Simulation summary

crystal & symmetry & case & functional & result & experimental value \\
\hline
CrCd3Al28Sb32 & P-43m, no. 215 & - & r2SCAN+rVV10 & volume 30 Å³ per atom & - \\
SnO & P31c & (11-21) surface & r2SCAN+rVV10 & surface energy 0.5 J/m² & - \\
(11-24) HfZrBe4 surface & P6/mmm, no. 191 & - & GGA-PBEsol & surface energy 2.4 J/m² & - \\
L10 MnGa & P4/mmm, no. 123 & - & r²SCAN & volume 14 Å³ per atom & - \\
BaLaScZrO6 & Pmc2_1, no. 26 & - & r²SCAN & formation energy -3.7 eV per atom & - \\
NdRhTe & F-43m, no. 216 & - & r2SCAN+rVV10 & bulk modulus 103 GPa & - \\
YRu2GeC & Cmcm, no. 63 & spin-orbit: if heavy & phonons alone in r2SCAN, at 300 K & phonon-limited resistivity at 300 K in r2SCAN, with any correction for spin-orbit coupling 45.23 μΩ cm; mean free path of electrons at 300 K in r2SCAN, with any correction for spin-orbit coupling 4.3 nm & - \\
VOF & Pnma, no. 62 & - & r2SCAN+U & calculated band gap 0.8 eV & - \\
Nb2VO6 & P4_2/mnm, no. 136 & - & r²SCAN & density 5.37 g/cm³; energy above competing phases -14 meV/atom; cohesive energy 6.67 eV/atom & - \\
Be4MoO7 & F-43m, no. 216 & - & r²SCAN & shear modulus 115 GPa; Young's modulus 291 GPa & - \\
BaCaSn6 & P4/mmm, no. 123 & - & LDA & volume 27 Å³ per atom & - \\
chalcopyrite AgInS2 & I-42d & - & r2SCAN+rVV10 & bulk modulus 62 GPa & bulk modulus 54.1 GPa (chalcopyrite) \\
Zr5AlSi2N & C2/c, no. 15 & - & a learned potential, harmonic, on a structure that the potential relaxed and DFT didn't & lowest optical phonon at Γ (negative if imaginary) by a learned potential 58 cm⁻¹; highest phonon at Γ without the LO shift by a learned potential 582 cm⁻¹; lowest phonon among the waves that double the cell (negative if imaginary) by a learned potential 56 cm⁻¹; most imaginary phonon (negative, or 0 if there is none) by a learned potential 0 cm⁻¹; top of the phonon spectrum by a learned potential 582 cm⁻¹; mean phonon frequency by a learned potential 242 cm⁻¹ & - \\
MoS2 & R-3m, no. 166 & - & r2SCAN+rVV10 & shear modulus 36 GPa; Young's modulus 89 GPa & MoS2 (phase not stated): Young's modulus 270 GPa (ultrathin 2D layer) \\
Sr2CaTi3Pd6Sb6 & P-3m1, no. 164 & - & r²SCAN & bulk modulus 77 GPa & - \\
Ba3W2O9 & R-3c, no. 167 & temperature: 300 & Boltzmann equation in PET-MAD, on a structure that the potential relaxed and DFT didn't & mean lattice thermal conductivity at 300 K by the Boltzmann equation in a learned potential 1.58 W/(m K); lattice thermal conductivity in its best direction at 300 K by the Boltzmann equation in a learned potential 1.82 W/(m K); lattice thermal conductivity in its worst direction at 300 K by the Boltzmann equation in a learned potential 1.46 W/(m K); ratio of the best direction's lattice thermal conductivity to the worst's at 300 K by the Boltzmann equation in a learned potential 1.24; mean lattice thermal conductivity with one isotope of each element at 300 K by the Boltzmann equation in a learned potential 1.59 W/(m K); mean width of the phonons, as a share of their frequency, at 300 K by the Boltzmann equation in a learned potential 3.20 % & - \\